Calculated properties

Mn2TiSi in Fm-3m | DFT (PBE) | theoretical band gap 0.00 eV
Sc2NiB6 in Cmmm | DFT (PBE) | energy of formation -0.64 eV/atom
TlAl3TeO8 in R-3m, rhombohedral | r2SCAN+rVV10 | net moment 0.00 μB/atom
Ag2TeS3 in Cc, monoclinic | r2SCAN+rVV10 | density 5.39 g/cm³ | energy above competing phases -5 meV/atom | cohesive energy 3.10 eV/atom
TiC in P63/mmc | r2SCAN meta-GGA | shear modulus 151 GPa | Young's modulus 378 GPa; vs measured: TiC (Fm-3m): Young's modulus 462 GPa (5% porosity); TiC (face centered cubic, Fm-3m): shear modulus 186 GPa
LiNbIrGa in F-43m, cubic | DFT (PBE) | energy of formation -0.59 eV/atom
AgHgAsSe3 in Cc | r2SCAN+rVV10 | shear modulus 15 GPa | Young's modulus 40 GPa
Ag2VO4 in P-1, triclinic | HSE06 hybrid DFT | theoretical band gap 1.04 eV
Zr2TiGeO8 in I-42m, tetragonal | HSE06 hybrid DFT | theoretical band gap 3.97 eV
Co2RhCl6 in Pnnm | r2SCAN meta-GGA | largest atomic moment 2.52 μB | magnetisation 0.00 T | lead of parallel spins over the best other order -17 meV per magnetic atom
CaYMn2O6 in Pmn21, orthorhombic | r2SCAN+U | energy of formation -2.81 eV/atom
CsMnFeTe3 in Imm2, orthorhombic | r2SCAN+rVV10 | density 4.78 g/cm³ | energy above competing phases 79 meV/atom | cohesive energy 3.37 eV/atom
KBaMn4As4 in P4/mmm, tetragonal | r2SCAN meta-GGA | largest atomic moment 3.84 μB | magnetisation 0.00 T | size of the spin polarisation at Fermi level 0.0 % | lead of parallel spins over the best other order -326 meV per magnetic atom
Cu2ZnTiS4 in P-42m | r2SCAN meta-GGA | volume 19.0 Å³/atom
CsTlCl3 in Fm-3m, cubic | rev-vdW-DF2 | volume 34.4 Å³/atom
zircon-type NdVO4, metal: Li, role: anode | r2SCAN meta-GGA | mean voltage with Li down to 0.05 V 0.89 V | capacity for Li down to 0.05 V 517 mAh/g | change of volume with Li down to 0.05 V 27 %
Tl2CrNbCl6 in C2/m | r2SCAN meta-GGA | net moment 0.00 μB/atom
Mn15V2O20 in P-4, tetragonal | r2SCAN+U | volume 14.0 Å³/atom
cubic Tl2SiF6 in Fm-3m, cubic | HSE06 hybrid DFT | theoretical least direct gap 6.25 eV | theoretical band gap with spin-orbit coupling 6.02 eV | density 5.66 g/cm³ | energy above competing phases -58 meV/atom; vs measured: density 5.72 g/cm³
rocksalt PbS | HSE06 hybrid DFT | theoretical least direct gap 0.80 eV; vs measured: smallest direct gap 0.41 eV (rocksalt, 300 K, direct)
VFeSi in Pnma, orthorhombic | r2SCAN meta-GGA | volume 12.4 Å³/atom
LaBiOSe2 in P4/nmm | r2SCAN meta-GGA | net moment 0.00 μB/atom
Ag2Se in P212121, orthorhombic | r2SCAN meta-GGA | energy of formation -0.13 eV/atom; vs measured: formation enthalpy -9 kcal/mol, or -0.13 eV/atom (298 K)
ScRh3Si2 in P6/mmm | DFT (PBE) | volume 15.6 Å³/atom
SiHF3 in C2/m, monoclinic | r2SCAN+D4 | energy of formation -2.54 eV/atom
RbTaF6 in Fm-3m | DFT (PBE) | theoretical least direct gap 6.54 eV
CuNiF6 in P-1, triclinic | r2SCAN meta-GGA (remark: the magnetic order is undecided) | largest atomic moment 1.05 μB | magnetisation 0.13 T | size of the spin polarisation at Fermi level 100 % | lead of parallel spins over the best other order -99.8 meV per magnetic atom
La(OH)3·H2O in Pmn21, orthorhombic | r2SCAN+D4 | volume 8.8 Å³/atom
MnZrV2O8 in I-4m2, tetragonal, element: Mn | PBEsol+U+V | mean U by linear response 6.78 eV | mean V to the ligands by linear response 0.96 eV | d share of the valence-band top by PBEsol+U+V 16 %
Cu(AsF6)F in Imma, orthorhombic | DFT (PBE) | net moment 0.00 μB/atom
Sr2ZrCl8 in P-1, triclinic | r2SCAN+rVV10 | density 2.95 g/cm³ | cohesive energy 4.40 eV/atom
Rb3PdH5 in P4/mbm, tetragonal | HSE06 hybrid DFT | theoretical least direct gap 3.81 eV